Computed values

Within B2GP-PLYP-D3(BJ)//ωB97X-D3(BJ), gas-phase VCl2 fragmenting into VCl and atomic chlorine (remark: not checked against measurements) is found to have a bond dissociation energy D_0 of 4.79 eV. the gas-phase dissociation AlMe2(SiMe3) → AlMe2 + SiMe3 was studied in B2GP-PLYP-D3(BJ)//ωB97X-D3(BJ) (remark: not checked against measurements), where its bond dissociation energy D_0 equals 2.91 eV. the loss of one Ga atom from Ga(NCO) to give NCO in the gas phase was studied in ωB97M-V//ωB97X-D3(BJ) (remark: not checked against measurements), where its bond dissociation energy D_0 equals 4.60 eV. Within ωB97M-V//ωB97X-D3(BJ), gas-phase CHF2I fragmenting into CHF2 and atomic iodine (remark: not checked against measurements) is found to have a bond dissociation energy D_0 of 2.19 eV. the gas-phase dissociation ZrCp2Me → ZrCp2 + CH3 was studied in PBE0-D3(BJ)//ωB97X-D3(BJ) (remark: not checked against measurements), where its bond dissociation energy D_0 equals 2.78 eV. Within r²SCAN-D4//ωB97X-D3(BJ), gas-phase InOF fragmenting into InF and atomic oxygen (remark: not checked against measurements) is found to have a bond dissociation energy D_0 of 2.20 eV. Within r²SCAN-D4//ωB97X-D3(BJ), the gas-phase dissociation Ge(OH)(OtBu) → Ge(OH) + OtBu (remark: not checked against measurements) is found to have a bond dissociation energy D_0 of 3.89 eV. Within B2GP-PLYP-D3(BJ)//ωB97X-D3(BJ), gas-phase SnHCl fragmenting into SnH and atomic chlorine (remark: not checked against measurements) is found to have a bond dissociation energy D_0 of 3.83 eV.